crystal & system & functional & remark & result \\
\hline
CH2OH* fragmentation step giving CH2* + OH* on an Ru(10-15) slab & - & harmonic transition-state theory on optB88-vdW//rev-vdW-DF2 & the same calculation in rev-vdW-DF2 missed its lab check on barriers & log₁₀ of the forward rate constant kf (s⁻¹) at 200 °C 8.8; log₁₀ of the forward rate constant kf (s⁻¹) at 300 °C 9.6; log₁₀ of the forward rate constant kf (s⁻¹) at 400 °C 10.2; base-10 logarithm of the per-site reverse rate constant in s⁻¹ at 300 °C and unit coverages 0.1 \\
the reaction TiBr4* + AlCl3* → AlBrCl3* + TiBr3* on Al-terminated Al3Ti(110) & - & harmonic transition-state theory on r²SCAN+rVV10//rev-vdW-DF2 & the same calculation in rev-vdW-DF2 missed its lab check on barriers; may include the slab's own magnetism; the program warned about an electronic state; close to its periodic image, so may depend on the cell's size & log10 k_fwd (s⁻¹ per site, unit coverages) at 200 °C 1.6; log10 k_fwd (s⁻¹ per site, unit coverages) at 300 °C 3.5; log10 k_fwd (s⁻¹ per site, unit coverages) at 400 °C 5.0; base-10 logarithm of the per-site reverse rate constant in s⁻¹ at 300 °C and unit coverages 11.1 \\
the reaction Si2H6* → SiH3SiH2* + H* on Si-terminated tetragonal MoSi2(112) precovered with 4.0 N(CH3)2 per nm² & 1.24 nm² cell & harmonic transition-state theory on r²SCAN+rVV10//rev-vdW-DF2 & the same calculation in rev-vdW-DF2 missed its lab check on clean surfaces' barriers; the barrier may be too high, as the path starts above the reactants' lowest state; the saddle is mainly another motion than the bond's breaking & log₁₀ of the forward rate constant kf (s⁻¹) at 200 °C 0.3; log₁₀ of the forward rate constant kf (s⁻¹) at 300 °C 2.1; log₁₀ of the forward rate constant kf (s⁻¹) at 400 °C 3.4; base-10 logarithm of the per-site reverse rate constant in s⁻¹ at 300 °C and unit coverages -0.6; log10(reaction probability per collision from the gas) at 300 °C, site blocking by the layer ignored -10.4 \\
CHCNCH* fragmentation step giving CHNC* + CH* on an Ir(111) slab & - & harmonic transition-state theory on RPBE//rev-vdW-DF2 & - & log₁₀ of the forward rate constant kf (s⁻¹) at 200 °C 0.7; log₁₀ of the forward rate constant kf (s⁻¹) at 300 °C 2.8; log₁₀ of the forward rate constant kf (s⁻¹) at 400 °C 4.4; base-10 logarithm of the per-site reverse rate constant in s⁻¹ at 300 °C and unit coverages 2.2 \\
reaction MoO(PhEt)* → Mo(PhEt)* + O* on Mo(321) & PhEt: ethylbenzene & harmonic transition-state theory on rev-vdW-DF2 & this method missed its lab check on barriers & log₁₀ of the forward rate constant kf (s⁻¹) at 200 °C 2.3; log₁₀ of the forward rate constant kf (s⁻¹) at 300 °C 4.1; log₁₀ of the forward rate constant kf (s⁻¹) at 400 °C 5.4; base-10 logarithm of the per-site reverse rate constant in s⁻¹ at 300 °C and unit coverages 4.9 \\
reaction Ti(N(CH3)2)2(CH3)Cl* + H* → Ti(N(CH3)2)2Cl* + CH4* on Al-terminated γ-TiAl(110) & - & harmonic transition-state theory on r²SCAN+rVV10//rev-vdW-DF2 & the same calculation in rev-vdW-DF2 missed its lab check on barriers; the slab's lower magnetic state isn't used & log10 k_fwd (s⁻¹ per site, unit coverages) at 200 °C -1.0; log10 k_fwd (s⁻¹ per site, unit coverages) at 300 °C 1.6; log10 k_fwd (s⁻¹ per site, unit coverages) at 400 °C 3.4; base-10 logarithm of the per-site reverse rate constant in s⁻¹ at 300 °C and unit coverages -3.1 \\
dissociation of adsorbed Rh(cyclo[CH2CH2CHCHCH2CHCHCH]) into Rh* and cyclo[CH2CH2CHCHCH2CHCHCH]* on Rh(111) & - & harmonic transition-state theory on r²SCAN+rVV10//rev-vdW-DF2 & the same calculation in rev-vdW-DF2 missed its lab check on barriers; a much lower path may exist; DFT didn't follow the whole path; the slab's lower magnetic state isn't used & log₁₀ of the forward rate constant kf (s⁻¹) at 200 °C 2.8; log₁₀ of the forward rate constant kf (s⁻¹) at 300 °C 4.4; log₁₀ of the forward rate constant kf (s⁻¹) at 400 °C 5.5; base-10 logarithm of the per-site reverse rate constant in s⁻¹ at 300 °C and unit coverages 4.3 \\
reaction Ti(N(CH3)2)* → Ti* + N(CH3)2* on Si/Ti-terminated C54-TiSi2(131) (axes a < b < c) & - & harmonic transition-state theory on optB88-vdW//rev-vdW-DF2 & the same calculation in rev-vdW-DF2 missed its lab check on barriers & log₁₀ of the forward rate constant kf (s⁻¹) at 200 °C 1.0; log₁₀ of the forward rate constant kf (s⁻¹) at 300 °C 3.0; log₁₀ of the forward rate constant kf (s⁻¹) at 400 °C 4.5; base-10 logarithm of the per-site reverse rate constant in s⁻¹ at 300 °C and unit coverages 7.7 \\
the reaction Al(CH3CH(CH2)CH3)Cl* → Al(CH3CH(CH2)CH3)* + Cl* on Al/Ni-terminated NiAl(110) & - & harmonic transition-state theory on optB88-vdW//rev-vdW-DF2 & the same calculation in rev-vdW-DF2 missed its lab check on barriers; no saddle was found on the path & log₁₀ of the forward rate constant kf (s⁻¹) at 200 °C 7.8; log₁₀ of the forward rate constant kf (s⁻¹) at 300 °C 8.8; log₁₀ of the forward rate constant kf (s⁻¹) at 400 °C 9.5; base-10 logarithm of the per-site reverse rate constant in s⁻¹ at 300 °C and unit coverages 13.1 \\
CoSi(100) surface reaction SiH2N(C(CH3)(NCH(CH3)2))(CH(CH3)2) → iPr-amd + SiH2 (Co/Si termination, all species adsorbed) & iPr-amd: N,N'-diisopropylacetamidinate & harmonic transition-state theory on rev-vdW-DF2 & this method missed its lab check on barriers & log₁₀ of the forward rate constant kf (s⁻¹) at 200 °C 10.5; log₁₀ of the forward rate constant kf (s⁻¹) at 300 °C 10.7; log₁₀ of the forward rate constant kf (s⁻¹) at 400 °C 10.9; base-10 logarithm of the per-site reverse rate constant in s⁻¹ at 300 °C and unit coverages 7.7 \\
the reaction Hf(NH)Br2* → Hf(NH)Br* + Br* on Hf/N-terminated HfN(100) & - & harmonic transition-state theory on optB88-vdW//rev-vdW-DF2 & the same calculation in rev-vdW-DF2 missed its lab check on barriers; the program warned about an electronic state & log₁₀ of the forward rate constant kf (s⁻¹) at 200 °C 8.7; log₁₀ of the forward rate constant kf (s⁻¹) at 300 °C 9.3; log₁₀ of the forward rate constant kf (s⁻¹) at 400 °C 9.8; base-10 logarithm of the per-site reverse rate constant in s⁻¹ at 300 °C and unit coverages 8.3 \\
CH3CCHCCH2(ads) → CH3CCHCCH(ads) + H(ads) on IrAl(110) with mixed Al/Ir termination & - & harmonic transition-state theory on RPBE//rev-vdW-DF2 & - & log₁₀ of the forward rate constant kf (s⁻¹) at 200 °C 8.1; log₁₀ of the forward rate constant kf (s⁻¹) at 300 °C 9.0; log₁₀ of the forward rate constant kf (s⁻¹) at 400 °C 9.6; base-10 logarithm of the per-site reverse rate constant in s⁻¹ at 300 °C and unit coverages 4.8 \\
the reaction C2H5* → C2H4* + H* on Al-terminated Al3Ta(110) & - & harmonic transition-state theory on RPBE//rev-vdW-DF2 & - & log₁₀ of the forward rate constant kf (s⁻¹) at 200 °C 0.0; log₁₀ of the forward rate constant kf (s⁻¹) at 300 °C 2.2; log₁₀ of the forward rate constant kf (s⁻¹) at 400 °C 3.8; base-10 logarithm of the per-site reverse rate constant in s⁻¹ at 300 °C and unit coverages 9.8 \\
the reaction SiH3Cl* → SiH2Cl* + H* on Si-terminated Mo3Si(110) & - & harmonic transition-state theory on optB88-vdW//rev-vdW-DF2 & the same calculation in rev-vdW-DF2 missed its lab check on barriers & log₁₀ of the forward rate constant kf (s⁻¹) at 200 °C 10.5; log₁₀ of the forward rate constant kf (s⁻¹) at 300 °C 11.0; log₁₀ of the forward rate constant kf (s⁻¹) at 400 °C 11.4; common logarithm of the reaction probability per molecule striking the surface from the gas at 300 °C 0.0 \\
reaction CoO(Cp)* → CoO* + (Cp)* on Co(0001) & - & harmonic transition-state theory on rev-vdW-DF2 & this method missed its lab check on barriers; the saddle has no imaginary mode on a rigid slab; the barrier may be far too high, as the path may not begin at the reactant's lowest pose & log₁₀ of the forward rate constant kf (s⁻¹) at 200 °C 5.6; log₁₀ of the forward rate constant kf (s⁻¹) at 300 °C 6.9; log₁₀ of the forward rate constant kf (s⁻¹) at 400 °C 7.8; base-10 logarithm of the per-site reverse rate constant in s⁻¹ at 300 °C and unit coverages 9.5 \\
reaction cyclo[CH(Si)CHCHCHCH]* → (Cp)* + Si* on Sc/Si-terminated ScSi(010) (axes c < a < b) & - & harmonic transition-state theory on rev-vdW-DF2 & this method missed its lab check on barriers; the saddle has no imaginary mode on a rigid slab & log₁₀ of the forward rate constant kf (s⁻¹) at 200 °C 10.5; log₁₀ of the forward rate constant kf (s⁻¹) at 300 °C 10.8; log₁₀ of the forward rate constant kf (s⁻¹) at 400 °C 11.0 \\